Crystal, Space group, System, observed, Functional, Result
Sm2Cu2Tl, P4/mbm, -, -, r²SCAN, bulk modulus B 71 GPa
Sc₂Nb₃Si₃, No. 193, -, -, r²SCAN, ΔEf -0.56 eV per atom
ordered K₀.₅Li₀.₅F, No. 15, -, -, r²SCAN+rVV10, bulk modulus B 38 GPa
GdIr₂B₂, No. 70, -, -, r²SCAN, shear modulus 53 GPa; E-modulus 145 GPa
FeWO₄, No. 2, -, "FeWO4 (ferberite, P2/c): density = 7.51 g/cm³ (298 K)", r²SCAN+U, ρ 7.45 g cm⁻³; decomposition energy (negative if stable) -79 meV per atom
NiGaO₃, No. 2, -, -, r²SCAN, ρ 6.24 g cm⁻³; decomposition energy (negative if stable) 71 meV per atom; atomization energy per atom 4.71 eV per atom
Cs₃IrF₇, No. 127, -, -, HSE, "calculated smallest direct band-gap energy Eg,dir 2.14 eV"
Sr₂TaN₃, No. 15, (010) surface, -, r²SCAN+rVV10, ionization potential (IP) 2.48 eV